First-principles data

HfFe4Si2 [Pnnm] by r²SCAN (remark: the magnetic order is undecided) -> largest atom-resolved magnetic moment 2.34 μB, magnetisation μ0M 0.00 T, absolute spin polarisation at the Fermi level 0.00 %, energy gain of the FM state over the most stable alternative spin configuration -2 meV per magnetic atom